Simulation summary

compound & case & theory & remark & ¹⁷O C_Q [MHz] \\
\hline
glassy Ga$_{2}$O$_{3}$ & O atom (bonded to 3 Ga; 3.26 Å from the defect) at an O vacancy (charge +2; the missing O was bonded to 3 Ga; nearest metals Ga at 2.4 Å, Ga at 2.4 Å, Ga at 3.0 Å, Ga at 3.2 Å and Ga at 3.5 Å) & HSE06 on r2SCAN geometries & such values missed their lab check; a learned potential made the glass; includes a lasting rearrangement of the glass & 4.50 \\
amorphous indium gallium zinc oxide with an atomic ratio of In:Ga:Zn = 1:1:2 & O atom (bonded to 1 Ga and 2 Zn; 1.95 Å from the defect) at interstitial H (charge +1; as a hydroxyl; nearest metals Zn at 2.2 Å, Zn at 2.5 Å, Zn at 2.5 Å, In at 2.7 Å and Zn at 3.1 Å) & HSE06 on r2SCAN geometries & such values missed their lab check; a learned potential made the glass & 4.14 \\